(2×1)-reconstructed silicon (100) surface with one hydrogen atom bonded to each dimer atom, one impact of a neutral 5 eV H atom, normal incidence, aim point 0.1 Å from the highest-lying Si, line–atom distances 0.58 Å (H, 1.4 Å above top) and 0.10 Å (Si, at top), 0 K slab, depth = distance below the highest host atom, negative when above; r²SCAN molecular dynamics (remark: the total energy wasn't well conserved; one trajectory, not a mean); kinetic energy of the projectile (at 11.9 fs): 1.35 eV; kinetic energy of the projectile (at 14.9 fs): 2.74 eV; kinetic energy of the projectile (at 22 fs): 1.51 eV; kinetic energy of the projectile (at 29.4 fs): 1.56 eV; kinetic energy of the projectile (at 36.9 fs): 1.55 eV; kinetic energy of the projectile (at 44.8 fs): 1.53 eV